Computed values

## PtAgAu [P3m1, No. 156]
DFT-r2SCAN results
real permittivity ε′ at 633 nm: -11
imaginary part of the dielectric function at 633 nm: 16

## Ta2RuPt [I4/mmm, No. 139]
DFT-r2SCAN results
real permittivity ε′ at 633 nm: 10
imaginary part of the dielectric function at 633 nm: 22

## Ca5Au3 [I4/mcm]
DFT-r2SCAN results
real permittivity ε′ at 633 nm: -12
imaginary part of the dielectric function at 633 nm: 11

## IrPtGe2 [P21/m, No. 11]
DFT-r2SCAN results
real permittivity ε′ at 633 nm: 8.8
imaginary part of the dielectric function at 633 nm: 17

## NbV4In [F-43m, No. 216]
DFT-r2SCAN results
real permittivity ε′ at 633 nm: -2.4
imaginary part of the dielectric function at 633 nm: 25

## Rh2NbIn [Fm-3m]
DFT-r2SCAN results
real permittivity ε′ at 633 nm: 14
imaginary part of the dielectric function at 633 nm: 20

## Au3InSn [P21/m]
DFT-r2SCAN results
real permittivity ε′ at 633 nm: -18
imaginary part of the dielectric function at 633 nm: 19

## Ti3Al2 [R-3m, No. 166]
DFT-r2SCAN results
real permittivity ε′ at 633 nm: 2.8
imaginary part of the dielectric function at 633 nm: 22